Computed values

Formula & Space group & System & Method & Remark & log10 of the vacancy concentration per host atom required to trap 50% of the I at 100 °C & log10 of the vacancy concentration per host atom required to trap 50% of the I at 400 °C & log10 of the vacancy concentration per host atom required to trap 50% of the I at 800 °C \\
\hline
NiAl & Pm-3m & I trapped at a vacancy of Ni & PBEsol on rescaled r2SCAN geometries & not checked against measurements; the lowest interstitial has a host atom off its site, which may take a high barrier to reach; the small cell strains the interstitial, raising its energy & -53.4 & -28.8 & -17.4 \\